Computed values

According to PBEsol, ordered Ge0.25Si0.75 (P3m1, #156) (ε_biax = -1% in the (0001) plane) has an incompressibility of 94 GPa.

According to PBEsol, A15 V3Si (Pm-3n) has a DOS within ~0.2 eV of EF of 1.526 states/eV per atom, an elastic stiffness constant C11 of 247.2 GPa, an elastic stiffness constant C12 of 189.7 GPa and an elastic stiffness constant C44 of 54.07 GPa. Experiment gives V3Si (Pm-3n) a C11 of 233.6 GPa (A15, single crystal, 77 K), a C12 of 151 GPa (A15, single crystal, 77 K) and a C44 of 81 GPa (A15).